First-principles data

1. monoclinic Pt2GaSn in P21/m: r2SCAN average Bader volume per Pt atom 21.2 Å3, average Bader volume per Ga atom 12.5 Å3, average Bader volume per Sn atom 17.9 Å3
2. VMnIrZn in F-43m: r2SCAN average Bader volume per V atom 10.1 Å3, average Bader volume per Mn atom 11.8 Å3, average Bader volume per Ir atom 21.2 Å3, average Bader volume per Zn atom 11.5 Å3
3. trigonal Pt2SbTe3 in P-3m1: r²SCAN+rVV10 average Bader volume per Pt atom 21.6 Å3, average Bader volume per Sb atom 24.6 Å3, average Bader volume per Te atom 26.3 Å3
4. tetragonal Sc5Ni4Pt in P4/mmm: r2SCAN average Bader volume per Sc atom 10.7 Å3, average Bader volume per Ni atom 20.5 Å3, average Bader volume per Pt atom 24.8 Å3
5. C4H9N7 in P21/m: r²SCAN+rVV10 average Bader volume per C atom 8.8 Å3, average Bader volume per H atom 4.4 Å3, average Bader volume per N atom 14.0 Å3
6. monoclinic BaSr2PtO6 in P21/c: r2SCAN average Bader volume per Ba atom 23.2 Å3, average Bader volume per Sr atom 17.2 Å3, average Bader volume per Pt atom 11.3 Å3, average Bader volume per O atom 14.7 Å3
7. cubic double perovskite Sr2GaSbO6: r2SCAN average Bader volume per Sr atom 15.7 Å3, average Bader volume per Ga atom 6.6 Å3, average Bader volume per Sb atom 8.3 Å3, average Bader volume per O atom 12.6 Å3
8. monoclinic YZrPt2 in P21/m: r2SCAN average Bader volume per Y atom 15.0 Å3, average Bader volume per Zr atom 13.7 Å3, average Bader volume per Pt atom 26.9 Å3
9. Ra3SeS2 in P-3m1: r²SCAN+rVV10 average Bader volume per Ra atom 32.8 Å3, average Bader volume per Se atom 44.1 Å3, average Bader volume per S atom 39.4 Å3
10. monoclinic CaCeY2N4 in P2/m: r2SCAN average Bader volume per Ca atom 11.9 Å3, average Bader volume per Ce atom 16.8 Å3, average Bader volume per Y atom 13.2 Å3, average Bader volume per N atom 16.4 Å3
11. Co5NiPt2 in Pbam: r2SCAN average Bader volume per Co atom 10.4 Å3, average Bader volume per Ni atom 10.6 Å3, average Bader volume per Pt atom 17.1 Å3
12. Mg3Rh2AgIn3 in P-62m: r2SCAN average Bader volume per Mg atom 6.1 Å3, average Bader volume per Rh atom 24.2 Å3, average Bader volume per Ag atom 28.7 Å3, average Bader volume per In atom 22.5 Å3
13. orthorhombic SrCeO2I in Cmcm: r²SCAN+U average Bader volume per Sr atom 18.9 Å3, average Bader volume per Ce atom 21.2 Å3, average Bader volume per O atom 15.8 Å3, average Bader volume per I atom 50.0 Å3
14. monoclinic Li3Mg2BrO6 in C2/m: r2SCAN average Bader volume per Li atom 3.0 Å3, average Bader volume per Mg atom 4.5 Å3, average Bader volume per Br atom 10.3 Å3, average Bader volume per O atom 14.0 Å3
15. rhombohedral Sr2LaNi9 in R-3m: r2SCAN average Bader volume per Sr atom 16.4 Å3, average Bader volume per La atom 19.5 Å3, average Bader volume per Ni atom 14.6 Å3
16. monoclinic TiTa6C3S6 in C2/m: r2SCAN average Bader volume per Ti atom 10.3 Å3, average Bader volume per Ta atom 11.6 Å3, average Bader volume per C atom 11.8 Å3, average Bader volume per S atom 22.2 Å3